{"compound": "non-crystalline InGaZnO4", "system": "Ga atom (bonded to 4 O; 3.86 Å from the defect) at an O vacancy with one H 2.1 Å away (charge -1; as H on metal; the missing O was bonded to 1 Ga and 2 Zn; the metals nearest to the vacant site are Zn at 1.4 Å, Ga at 1.6 Å, Zn at 2.8 Å, Zn at 3.4 Å and Zn at 3.6 Å)", "method": "r²SCAN", "remark": "not checked against measurements; a learned potential made the glass; metals trap two of the electrons, and in HSE06 such forms are almost never as stable as charge +1; without the cell's charged background, about 0.2 eV higher per unit of positive charge; with the core hole its sign may differ", "Ga 1s binding energy shift without final-state effects, relative to the Ga average in the defect-free film [eV]": -0.21, "initial-state Ga 1s core-level binding energy shift relative to the same atom in the defect-free structure [eV]": -0.18}
{"compound": "rhodium monosilicide", "space_group": "Pnma", "system": "vacancy-mediated Ta diffusion, on Rh's site, paired with a vacancy of Rh, axes b < a < c", "method": "RPBE on r2SCAN geometries", "remark": "the same calculation in r2SCAN missed its lab check; may not be converged with the cell's size; an upper bound", "activation energy for diffusion with a frozen-in vacancy concentration [eV]": 2.31}
{"compound": "initially unpassivated AlN(10-10) with fluorine adsorbed to an areal density of 6.5 atoms/nm²", "system": "0.93 nm² cell", "method": "HSE06//r2SCAN+rVV10", "remark": "a rebuilt layer, which a real surface needn't reach", "vacuum level offset between the modified and unmodified surfaces (modified minus unmodified), referenced to the bulk-like region of the slab [eV]": 1.81}
{"compound": "*AlH(CH3) → *AlH + *CH3 on the Al-terminated (10-11) facet of Ni2Al3", "method": "optB88-vdW//rev-vdW-DF2", "remark": "the same calculation in rev-vdW-DF2 missed its lab check", "activation energy (E_a) relative to the adsorbed reactant state [eV]": 0.57}
{"compound": "gaseous SiCpCl2", "system": "name: dichloro(cyclopentadienyl)silicon", "method": "G0W0@ωB97X-D3(BJ)//ωB97X-D3(BJ)", "remark": "not checked against measurements", "electron binding energy of occupied level 1, numbered downward from the highest with degenerate levels taken together [eV]": 8.8, "electron binding energy of occupied level 2, numbered downward from the highest with degenerate levels taken together [eV]": 8.9, "electron binding energy of occupied level 3, numbered downward from the highest with degenerate levels taken together [eV]": 10.5, "electron binding energy of occupied level 4, numbered downward from the highest with degenerate levels taken together [eV]": 10.7, "electron binding energy of occupied level 5, numbered downward from the highest with degenerate levels taken together [eV]": 11.8, "electron binding energy of occupied level 6, numbered downward from the highest with degenerate levels taken together [eV]": 12.1}
{"compound": "amorphous Si2N2O with 1.7 NH2, 3.4 OH and 3.4 NH per nm²", "system": "Hf atom (bonded to 4 I, and to O of the surface) of intact adsorbed HfI4, coverage 0.85 per nm²", "method": "PBEsol ΔSCF on r2SCAN+rVV10 geometries", "remark": "its lab check passed, but had no case like this; one small patch, and a learned potential made the glass; the surface is metastable, as it has a lower form; its calibration, in a metal, may not carry over; a bond of the surface opens; less sure for a transition metal in a compound", "Hf 4f7/2 binding energy (referenced to the vacuum level of the adsorbate-free surface, calibrated to one measured line) [eV]": 20.74}
{"compound": "reaction Ir(CH2CHCHCH2)(Cp)* → Ir(CH2CHCHCH2)* + (Cp)* on Ir(111) precovered with 5.6 CO per nm²", "system": "1.61 nm² cell", "method": "rev-vdW-DF2", "remark": "the saddle is mainly another motion than the bond's breaking", "length of the breaking Ir-C bond in the transition state [angstrom]": 2.19, "imaginary frequency of the transition state (magnitude, rigid slab) [1/cm]": 40, "q_ads(TS), net Bader charge [e]": 0.33, "E_ZPE(TS) − E_ZPE(IS) [eV]": -0.10}
{"compound": "ligand redistribution YCl3(g) + SiH2I2(g) → YCl2I(g) + SiH2ClI(g)", "method": "ωB97X-D3(BJ)", "r(Y–Cl) of the reacting bond in the first reactant [angstrom]": 2.43, "MBO(Y–Cl) for the reacting bond in the first reactant": 1.02, "q_Hirshfeld(Y) in the first reactant [e]": 0.87, "Si–I bond length (reacting bond, second reactant) [angstrom]": 2.41, "Mayer bond order of the reacting Si-I bond in the second reactant": 1.18, "Hirshfeld charge of the silicon atom in the second reactant [e]": 0.24}
{"compound": "amorphous In-Ga-Zn oxide (In:Ga:Zn = 5:1:3)", "system": "O atom (bonded to 1 In and 3 Zn; to 1 In and 2 Zn without the defect; 2.19 Å from the defect) at an O vacancy (charge +2; the missing O was bonded to 2 In and 2 Zn; nearest metals In at 2.1 Å, Zn at 2.4 Å, In at 2.6 Å, Zn at 2.8 Å and Zn at 2.8 Å)", "method": "LAK on r2SCAN geometries", "remark": "such values missed their lab check; a learned potential made the glass; includes a lasting rearrangement of the glass", "C_Q (e²qQ/h) of ¹⁷O [MHz]": -0.85}
{"compound": "gaseous InCl2(OSiH3)", "system": "name: dichloro(siloxo)indium", "method": "G0W0@ωB97X-D3(BJ)//ωB97X-D3(BJ)", "electron binding energy of occupied level 1, numbered downward from the highest with degenerate levels taken together [eV]": 11.5}
{"compound": "aqueous Sc-O scission with H3PO4 as the etching species (Sc(OH)2(H2O)-OSc(OH)2(H2O) cluster for Sc2O3)", "system": "3 further explicit waters, etchant at 1 mol/L, a path on which the metal first binds the new group", "method": "ωB97M-V/SMD//B3LYP-D4", "remark": "this method missed its lab check; a structure keeps a stray imaginary mode; includes the metal's uptake of water; the metal may hold too few waters; forms with a further bridge, which can be much lower, were left out", "relative Gibbs energy of the pre-reactive complex (25 °C, separated reactants as zero) [kJ mol⁻¹]": -118.4}
{"compound": "Si0.5Ge0.5(100)-(2×1), with one Cl on each dimer atom", "system": "etch step (*Si)2(*SiCl)GeCl + Cl(g) → (*Si)(*SiCl)GeCl2 + *Si• (Cl• breaking the Ge-Si back bond, from the Ge side), at a site where one Ge atom starts bonded to Cl at 2.16, Si at 2.40, Si at 2.41, Si at 2.46 Å, 1.22 nm² cell", "method": "r2SCAN+rVV10", "remark": "its electronic state is in doubt; one random arrangement of the alloy; without the halogen atom's spin-orbit coupling", "zero-point correction to ΔE_r, infinitely separated reactants to product [eV]": 0.02}
{"compound": "wurtzite Al0.67Sc0.33N alloyed with Zn and Si at 2.08% and 2.08% of the cation sites, respectively", "system": "stress-free, one quasi-random Al30Sc16SiZnN48 cell", "method": "r2SCAN+rVV10", "d_mean(Sc), bond length [angstrom]": 2.072}
{"compound": "orthorhombic Hf0.5Zr0.5O2(100) on amorphous SiO2", "system": "Si atom (bonded to 3 O at 1.55 to 1.58 Å; 1.9 Å from the defect's centre; 5.2 Å into the amorphous SiO2 from the interface) at an O vacancy (charge +2; 5.8 Å into the amorphous SiO2 from the interface) in a stack", "method": "HSE06", "remark": "one small model of the interface; the alloy is an ordered stand-in", "Si IAO charge (ground state) [e]": 1.87}
{"compound": "the reaction SiHCl3* → SiCl3* + H* on Co/Si-terminated CoSi(100) precovered with 4.3 PF3 per nm²", "system": "1.17 nm² cell", "method": "harmonic transition-state theory on optB88-vdW//rev-vdW-DF2", "remark": "the same calculation in rev-vdW-DF2 missed its lab check on clean surfaces' barriers; an adsorbed state may be short-lived; may be too fast, as any rise to the separated fragments isn't counted", "log10(k_f/s⁻¹) at 200 °C": 9.1, "log10(k_f/s⁻¹) at 300 °C": 9.6, "log10(k_f/s⁻¹) at 400 °C": 9.9}
{"compound": "6-layer stack of WS2 in AbA BcB AbA BcB CaC BcB stacking", "system": "sites lettered from the bottom, anions in capitals", "method": "rev-vdW-DF2", "remark": "not checked against measurements", "valence band edge referenced to the upper vacuum level [eV]": -5.341, "conduction-band minimum (CBM) measured from the upper-surface vacuum level [eV]": -4.299}